- orthorhombic Al₅Ge [Cmmm]: PBEsol density of states within about 0.4 eV of the Fermi energy 0.409 states/eV per atom
- rhombohedral Mg₂YCu₉ [R3̄m]: r²SCAN formation energy -0.2 eV atom⁻¹
- trigonal Ir₂CoAl (112̄0) [P3m1], d_slab = 6.8 Å: PBEsol work function φ 4.6 eV
- tetragonal HfVGe (100) [P4/nmm], d_slab = 3.7 Å: HSE06 calculated VBM–CBM gap 0.0 eV
- Hf2Zr2CN [Cmmm], (100) surface, 15.1 Å film: r²SCAN density of states within about 0.2 eV of the Fermi energy 0.561 states/eV per atom
- trigonal Ba₃As₂O₂Se₆ [P3̄m1]: LDA calculated VBM–CBM gap 0.4 eV
- cubic SnPtGe (110) [F4̄3m], d_slab = 4.4 Å: HSE06 calculated VBM–CBM gap 0.0 eV
- tetragonal MgLa₁₄Bi [P4/mmm], neutral La vacancy (V_La) (site 5 of 5), periodic cell with 32 atoms: LDA density of states within about 0.4 eV of the Fermi energy 1.331 states/eV per atom